[r²SCAN] Ti2Zr2MoC5 (R3m), neutral Ti-on-Zr antisite (site 1 of 2), 40-atom cell: average outward relaxation of the first-neighbor shell around the defect = -0.076 Å, displacement d_max of the most displaced host atom = 0.146 Å
[MACE-MPA-0 (machine-learned potential)] Sc2AgGa2 (010) surface (C2/m, monoclinic), 6.3 Å film: surface energy γ = 1.24 J m⁻²
[MACE-MPA-0 (machine-learned potential)] Ti2WRu (P4/mmm, tetragonal): ΔEf = -0.37 eV per atom
[r2SCAN+D3(BJ)-ATM] Cs2RhF4Cl2 (100) surface (I4/mmm, tetragonal), 10.4 Å film: net magnetization = 0.11 Bohr magnetons per atom
[r²SCAN] LiCl (F-43m, cubic), neutral chlorine vacancy, 54-atom cell, Cl-rich: formation enthalpy = 5.06 eV
[rVV10] 4Ha-TaSe2, vanadium substituting for tantalum (site 1 of 3), 1 in 12: N(E) within ~0.4 eV of EF = 0.626 states/eV per atom, spin polarization around the Fermi energy = -2.31 %, net spin magnetic moment per cell = 3.633 μ_B, maximum site-projected spin moment = 1.455 μ_B
[HSE06] YZrZn4 (F-43m, cubic), neutral zirconium vacancy, 24-atom cell: N(E) within ~0.4 eV of EF = 0.656 states/eV per atom
[r²SCAN] La6PtSe5 (C2/m), (010) surface, 6.4 Å film: mean nearest-neighbor separation = 2.951 Å, vertical distance between the film's topmost and bottommost nuclei = 4.363 Å, minimum interatomic distance = 2.845 Å
[HSE06] Fr2AsOF5 (100) surface (I4mm, tetragonal), 12.7 Å film: electron affinity (EA) = 1.81 eV
[SCAN+rVV10] NbW3Mo8 (Cmmm, orthorhombic), vanadium substituting for molybdenum (next to 6 Mo and 2 Nb), 12.5% V: N(E) within ~0.4 eV of EF = 0.504 states/eV per atom
[r²SCAN] RuGaO4, (001) film, about 8 Å thick ({101} on the underlying tetragonal axes): N(E) within ~0.2 eV of EF = 0.323 states/eV per atom, spin polarization around the Fermi energy = -6.74 %, maximum site-projected spin moment = 1.013 μ_B
[r2SCAN+rVV10] Mo4S3Te5 (P1, triclinic), iodine substituting for sulfur (site 1 of 3), 1 in 6: unit-cell edge length a = 3.431 Å, b lattice parameter = 5.931 Å, c-axis length = 14.13 Å, average nearest-neighbor distance at the 3-coordinate dopant site = 2.797 Å, relative change in volume per atom = 2.735 %
[r²SCAN] Ca2Pd6As3 (10-10) surface (P-62m, hexagonal), 18.9 Å film: mean nearest-neighbor separation = 2.549 Å, vertical distance between the film's topmost and bottommost nuclei = 17.63 Å, minimum interatomic distance = 2.439 Å
[AM05] SrScAgTe3 (Cmcm): V/N = 28.2 Å³ per atom
[GGA-PBEsol] YNiZn4 (P-6m2): bulk modulus K = 107 GPa
[AM05] rock-salt GaN (Fm-3m), Mo substituting for Ga, 1 in 27 (remark: doubtful: the moment doesn't fit the electron count, so bands are partly filled on this k-mesh): net spin magnetic moment per cell = 2.574 μ_B, maximum site-projected spin moment = 1.934 μ_B
[HSE06] Nb2WCN2 (P-6m2), S substituting for N, 1 in 8: N(E) within ~0.4 eV of EF = 0.168 states/eV per atom
[LAK] SnSiS2Te2 (P21): median of the optical transition energies = 5.167 eV
[LDA] Cd2SnSiP4 (I-4, tetragonal) (remark: doubtful: it includes the strain energy of another functional's geometry): ΔEf = -0.12 eV per atom
[N12] Ga5Al2Sb7 (I-4m2), Te substituting for Sb (site 4 of 4), 1 in 14 (remark: doubtful: it includes the strain energy of another functional's geometry): substitution energy = 0.33 eV
[LAK] KTlO2 (R-3m, rhombohedral): calculated band gap = 1.40 eV
[AM05] YMn2GeSi, (100) film, about 8 Å thick: net magnetization = 0.80 Bohr magnetons per atom
[rev-vdW-DF2] ZrBr2Cl (Amm2, orthorhombic): N(E) within ~0.4 eV of EF = 0.653 states/eV per atom
[GGA-PBEsol] RuCo7Si8 (R3): N(E) within ~0.4 eV of EF = 0.549 states/eV per atom